First-principles data

Task: estimate the r2SCAN meta-GGA result for the v_Zn (q = 0) defect in CaRhZn2 (Cmcm) (Zn-rich conditions).
Answer: formation energy E_f 1.40 eV

Task: estimate the r2SCAN meta-GGA result for the v_Hf (q = 0) defect in HfO2 (Pbcn) (Hf-rich conditions).
Answer: formation energy E_f 17.05 eV

Q: What does r2SCAN+U give for the v_Zn (q = 0) defect in lyonsite-type Li2Zn2Mo3O12 (Zn-rich conditions)?
A: The formation energy E_f is 6.87 eV.

Task: estimate the r2SCAN+rVV10 result for the v_Ag (q = 0) defect in AgCdGaTe3 (Cm) (Ag-rich conditions).
Answer: formation energy E_f 0.20 eV

Task: estimate the HSE06 hybrid DFT result for the v_O (q = 0) defect in Sn3WO6 (C2/c) (O-rich conditions).
Answer: formation energy E_f 4.00 eV

Task: estimate the r2SCAN+rVV10 result for the v_S (q = 0) defect in CuIn5S8 thiospinel (S-rich conditions).
Answer: formation energy E_f 2.19 eV

Q: What does r2SCAN meta-GGA give for a neutral K vacancy in KAu3In4 (Pnma) (K-rich)?
A: The formation energy E_f is 1.76 eV.

Q: What does r2SCAN meta-GGA give for the v_O (q = 0) defect in SrRu3O9 (P2_1/m) (O-rich conditions)?
A: The formation energy E_f is 0.82 eV.

Q: What does r2SCAN meta-GGA give for the v_Au (q = 0) defect in GdAuZn2 (Cmcm) (Au-rich conditions)?
A: The formation energy E_f is 2.20 eV.

Task: estimate the r2SCAN meta-GGA result for a neutral Bi vacancy in BiTaO4 (Pnna) (Bi-rich).
Answer: formation energy E_f 6.84 eV

Q: What does r2SCAN meta-GGA give for the v_Cd (q = 0) defect in CdPtRh2O6 (Cmmm) (Cd-rich conditions)?
A: The formation energy E_f is 3.00 eV.

Task: estimate the r2SCAN meta-GGA result for the Va_V (q = 0) defect in MgV2Ru3 (P4/mmm) (V-rich conditions).
Answer: formation energy E_f 2.74 eV